crystal  symmetry  method  result
Co5RhIr6  Immm  r2SCAN  density of states at the Fermi level with spin-orbit coupling 0.86 per eV per atom; cohesive energy with SOC 5.51 eV per atom
SrPdAuGe$_2$  I$\bar{4}$m2  r2SCAN  density of states at the Fermi level with spin-orbit coupling 0.44 per eV per atom
La6Ge2BiTe3  C2/m  r2SCAN+rVV10  density of states at the Fermi level with spin-orbit coupling 0.24 per eV per atom
Ba$_2$Au$_7$In  P$\bar{4}$m2  r2SCAN  density of states at the Fermi level with spin-orbit coupling 0.41 per eV per atom
Y2ReB6  Pbam  r2SCAN  density of states at the Fermi level with spin-orbit coupling 0.18 per eV per atom
Cu4Sb  I4/m  r2SCAN  density of states at the Fermi level with spin-orbit coupling 0.29 per eV per atom
Pt5SiSb  P4/mmm  r2SCAN  density of states at the Fermi level with spin-orbit coupling 0.46 per eV per atom
V$_2$Ag$_3$Sb$_4$  P6$_3$/mmc  r2SCAN  density of states at the Fermi level with spin-orbit coupling 0.38 per eV per atom
CaPt$_5$B$_2$  Immm  r2SCAN  density of states at the Fermi level with spin-orbit coupling 0.31 per eV per atom; cohesive energy with SOC 5.55 eV per atom
Ga$_7$Sn$_6$  R$\bar{3}$m  r2SCAN  density of states at the Fermi level with spin-orbit coupling 0.39 per eV per atom
Y$_3$Au$_2$Zn$_4$  C2/m  r2SCAN  density of states at the Fermi level with spin-orbit coupling 0.63 per eV per atom
Hf$_3$Zr$_2$Pt$_3$  P6$_3$/mcm  r2SCAN  density of states at the Fermi level with spin-orbit coupling 0.59 per eV per atom; cohesive energy with SOC 6.51 eV per atom
TaFePd6  P4/mmm  r2SCAN  density of states at the Fermi level with spin-orbit coupling 0.35 per eV per atom
CuPaSe3  Cmcm  r2SCAN  density of states at the Fermi level with spin-orbit coupling 0.11 per eV per atom
IrGaAl  Pnma  r2SCAN  density of states at the Fermi level with spin-orbit coupling 0.17 per eV per atom
NaMnHfS3  P21/m  r2SCAN  density of states at the Fermi level with spin-orbit coupling 0.18 per eV per atom; cohesive energy with SOC 4.62 eV per atom
Ba$_2$RhIrSn$_4$  Amm2  r2SCAN  density of states at the Fermi level with spin-orbit coupling 0.44 per eV per atom
Y$_2$Ir$_3$GaSi$_4$  P$\bar{4}$m2  r2SCAN  density of states at the Fermi level with spin-orbit coupling 0.45 per eV per atom
Ca$_2$AgAu$_3$Zn$_4$  P$\bar{4}$m2  r2SCAN  density of states at the Fermi level with spin-orbit coupling 0.38 per eV per atom
Rh$_2$RuIrSe$_8$  P2/m  r2SCAN  density of states at the Fermi level with spin-orbit coupling 0.70 per eV per atom
LaPdAuSn2  P21/m  r2SCAN  density of states at the Fermi level with spin-orbit coupling 0.43 per eV per atom
Ta$_2$Cr  I4/mmm  r2SCAN  density of states at the Fermi level with spin-orbit coupling 0.90 per eV per atom; cohesive energy with SOC 6.12 eV per atom
Ba$_3$Pt$_4$Ga$_4$  Cmcm  r2SCAN  density of states at the Fermi level with spin-orbit coupling 0.42 per eV per atom
Hf$_2$AuP  R$\bar{3}$m  r2SCAN  density of states at the Fermi level with spin-orbit coupling 0.40 per eV per atom
La2Pt4AgGe3  P-4m2  r2SCAN  density of states at the Fermi level with spin-orbit coupling 0.47 per eV per atom
Y$_5$PdAu$_4$  P4/mmm  r2SCAN  density of states at the Fermi level with spin-orbit coupling 0.53 per eV per atom
Mg$_6$PtIn$_2$  P$\bar{6}$2m  r2SCAN  density of states at the Fermi level with spin-orbit coupling 0.35 per eV per atom
SrRhPtSi$_2$  I$\bar{4}$m2  r2SCAN  density of states at the Fermi level with spin-orbit coupling 0.56 per eV per atom
HfNbMo$_2$  Fm$\bar{3}$m  r2SCAN  density of states at the Fermi level with spin-orbit coupling 1.14 per eV per atom
Hf3NbFe2  P4/mmm  r2SCAN  density of states at the Fermi level with spin-orbit coupling 0.61 per eV per atom; cohesive energy with SOC 5.66 eV per atom
FeIr2  I41/amd  r2SCAN  density of states at the Fermi level with spin-orbit coupling 0.77 per eV per atom; cohesive energy with SOC 5.89 eV per atom
Ca$_2$Rh$_4$IrB$_4$  Fmmm  r2SCAN  density of states at the Fermi level with spin-orbit coupling 0.36 per eV per atom; cohesive energy with SOC 5.83 eV per atom